r²SCAN predicts that interstitial H next to interstitial O in beta-Si3N4 (P63/m) (net spin 1 μB at charge 0 and 0 μB at charge -1, in a metastable form at charge 0) (remark: one charge is never the lowest (negative U); from an extrapolated curve; such values missed their lab check) has a relaxation energy (charge 0, from the geometry of charge -1) of 1.06 eV and a Huang Rhys factor (charge 0, from the geometry of charge -1) of 23.
ωB97M-V//PBE0-D3(BJ) gives the gas-phase reaction In(OH)3 → In(OH)2 + OH (remark: not checked against measurements) a bond dissociation enthalpy at 298 K of 345.8 kJ/mol, a Gibbs energy of reaction at 298 K and 1 bar of 300 kJ/mol, a Gibbs energy of reaction at 500 K and 1 bar of 268 kJ/mol and a Gibbs energy of reaction at 700 K and 1 bar of 237 kJ/mol.
r²SCAN + Landauer transport predicts that the Σ37 (743)[-111] symmetric tilt grain boundary in CsCl-type RuAl (remark: this method missed its lab check on pure metals' clean boundaries; may depend on the cell's size; may not be converged) has a specific resistance of 0.771 fΩ m², a mean electron reflection probability of 51.3 % and a Landauer conductance per area of 0.6656 ×10¹⁵ S/m².
PBE0-D3(BJ)//ωB97X-D3(BJ) gives the ionizing electron–ZnCl2(AsH3) collision producing ZnCl2 + AsH3⁺ + 2e in the gas phase (remark: not checked against measurements) a thermochemical threshold energy at 0 K of 10.04 eV.
scalar-relativistic PBE0 predicts that a pair of neutral B and Co atoms in vacuum (lowest state found, referenced to the free atoms) (remark: not checked against measurements) has an interaction energy (0.1 Å apart) of 9642.1 eV, an interaction energy (0.125 Å apart) of 6726.7 eV, an interaction energy (0.15 Å apart) of 4907.7 eV, an interaction energy (0.2 Å apart) of 2814.6 eV, an interaction energy (0.25 Å apart) of 1727.9 eV and an interaction energy (0.3 Å apart) of 1124.1 eV.
HSE06-D3(BJ)//r²SCAN+rVV10 predicts that the reaction Si2H6(g) → SiH3* + SiH3* (dissociative adsorption; SiH3 goes to the As atom and SiH3 to the Si atom) at the two atoms of one dimer (bare Si and bare As) on otherwise H-saturated Si(001)(2×1) (2.36 nm² supercell) (remark: r2SCAN+rVV10 missed its lab check on barriers) has an activation barrier (from the adsorbed state) of 0.52 eV, a transition-state energy (relative to the separated reactants) of -0.02 eV and an overall barrier (largest rise from any state to a later one) of 0.52 eV.
r²SCAN predicts that near-interfacial V_O defect containing 2 added F atoms, a-HfO2 on a-InGaZnO4 (2.4 Å from interface 1 on the amorphous InGaZnO4 side) (remark: one site in one model; shallow levels aren't counted; includes a wider rearrangement of the stack) has a stable charge across the gap of amorphous InGaZnO4 of 0.00 e.
r²SCAN + SOC + Boltzmann transport with a constant mean free path gives La10O3Si8 (P6/mmm) (r2SCAN-optimized geometry) (remark: the same calculation in r2SCAN missed its lab check) an apparent carrier density from the size of the mean Hall coefficient at 295 K of 5.64 ×10²² cm⁻³ and a Hall mobility at 295 K per nm of mean free path of 0.298 cm²/(V s).
ωB97X-D3(BJ) predicts that the gas-phase reaction Mo(CO)5 + SiH3OH → MoH(OSiH3)(CO)5 (second reactant: a molecular model of a lone silanol, in its smallest model; surface modeled: silica) has a Hirshfeld charge on the Mo in the product of 0.33 e.
rev-vdW-DF2 predicts that Mo(111) with adsorbed SiF3 (remark: this method missed its lab check) has a formation energy (against HF(g), SiH4(g) and H2(g)) of -5.58 eV.
HSE gives Rh on Ga's site in ZnInGaO4 (R3m) (remark: a charge may not be stable) a highest stable charge of 2 e.
scalar-relativistic r²SCAN predicts that a pair of neutral K and Re atoms in vacuum (lowest electronic state found, unrestricted calculation) has a net number of unpaired spins (2.8 Å apart) of 4.
RPBE//rev-vdW-DF2 gives the reaction Ru(C6H6)* + O* → Ru* + cyclo[CH(O)CHCHCHCHCH]* on Ru(0001) (remark: the saddle is only one stage's, and another may be higher; the barrier may be too low, as DFT didn't follow the whole path; DFT didn't follow the whole path) an activation barrier from the separately adsorbed reactants of 3.08 eV.
r²SCAN+rVV10 gives pristine rutile TiO2(110) after substitution of 2 Cl for each of 5.2 O/nm² (1.15 nm² supercell) (remark: a rebuilt layer, which a real surface needn't reach; from a provisional projection; sensitive to the slab's thickness) a mean ICOHP of the intact back bonds to O before the modification (surface Ti bonded to 1 Cl of the added atoms) of -4.24 eV and a mean ICOHP of the intact back bonds to O after the modification (surface Ti bonded to 1 Cl of the added atoms) of -4.51 eV.
r²SCAN-D4//ωB97X-D3(BJ) gives the gas-phase abstraction pathway from MoOF4 + CH3 to MoOF3 + CH3F (remark: the same calculation in ωB97M-V missed its lab check on activation energies; the saddle lies below the separated products) an activation enthalpy at 298 K (from separated reactants, doublet path) of 17.7 kJ/mol.
r²SCAN+rVV10 gives one Pd atom on substrate-free graphene with a V_6 hole (one C6 ring removed) and one F attached to each of its 6 rim atoms (saddle-point geometry for through-sheet diffusion) a distance from the sheet's mid-plane of 1.31 Å, a Bader charge of Pd of 0.46 e, a Hirshfeld moment of Pd of 0.00 μB, a net spin moment of 0 μB, a shortest Pd-C distance of 1.99 Å and a deformation energy of the sheet of 2.99 eV.
ωB97M(2) with measured sublimation enthalpies and rev-vdW-DF2's formation energy of the solid predicts that the reaction WO2Cl2(g) + 5/3 Si3H8(g) → WSi2(s) + SiCl2(g) + 2 SiO(g) + 20/3 H2(g) (remark: the same calculation in ωB97M-V missed its lab check) has a reaction enthalpy at 298 K of 1.30 eV.
r²SCAN+rVV10 with HSE06 band edges gives P on In's site in zinc-blende InSb (F-43m) (in the growth that favours it most, with chemical potentials relative to the elements of -0.3 eV for P and -0.41 eV for In) (remark: an unsure finite-size correction; a lower state may be missing; not checked against measurements) a formation energy with Fermi level at valence band top (charge +2) of 1.56 eV, a formation energy with Fermi level at valence band top (charge +1) of 1.67 eV and a formation energy with Fermi level in mid gap of 1.85 eV.
DD-PBE0 on HSE06 geometries gives Ni on Hf's site in monoclinic HfO2 (P21/c) (charge -1, spin 1/2, about C1 symmetry) (remark: the ground state is unsure) a net spin on all the Hf atoms of 0.01 electrons, a net spin on all the Ni atoms of 0.99 electrons and a net spin on all the O atoms of -0.01 electrons.
r²SCAN+rVV10//rev-vdW-DF2 gives dissociation of adsorbed cyclo[CH2CH2CH2CH2CH] into cyclo[CH2CH2CH2CHCH]* and H* on Ni(111) (remark: the same calculation in rev-vdW-DF2 missed its lab check) an activation barrier from the adsorbed reactant of 0.15 eV.
transition-state theory on r²SCAN+rVV10 predicts that the reaction Mo(NMe2)4 → Mo(NMe2)3* + NMe2* (Mo(NMe2)4 = tetrakis(dimethylamido)molybdenum) at a full inhibitor layer of acetylacetone (enol) (bound by Hacac → C5H7O2* + ½ H2; 2.7 per nm²), less one molecule per cell, on bare W(110) surface (lateral cell area 1.48 nm², under 10 Pa of gas) (remark: not checked against measurements; from a constrained structure, not a true saddle; the top may be a constrained point on the way into the layer; with estimated vibrations) has a log10 of the prefactor of the reaction from the adsorbed state in s⁻¹ (250 °C) of 9.0 and a log10 of the rate constant of the reaction from the adsorbed state in s⁻¹ (250 °C) of -1.6.
PBE0-D3(BJ)/SMD//B3LYP-D4 with no outer waters gives the aqueous conversion of [FeCl2(OH)(H2O)]⁻ (distorted tetrahedral, quintet) to [FeCl2(OH)(H2O)2]⁻ (trigonal bipyramidal, quintet) (balanced by liquid water) (remark: not checked against measurements) a standard Gibbs energy change at 25 °C of 6.1 kJ/mol.
r²SCAN predicts that slip by 1/3[20-2-1] on (01-12) in Al2O3 (R-3c) (between atomic planes 1.35 Å apart) (remark: not checked against measurements) has a unstable stacking fault energy (relaxed only along the normal) of 4491 mJ/m², a fraction of the slip at the energy's maximum (relaxed only along the normal) of 0.71 and a greatest restoring stress (relaxed only along the normal) of 45.10 GPa.
optB88-vdW//r²SCAN+rVV10 gives the reaction HfI4 → HfI3* + I* on bare cubic TaN(100), distorted (surface cell area 1.54 nm²) (remark: r2SCAN+rVV10 missed its lab check on barriers; a structure isn't fully relaxed; its electronic state is in doubt; the ideal slab's distortion is peculiar to this cell) a transition-state energy (relative to the separated reactants) of -3.40 eV.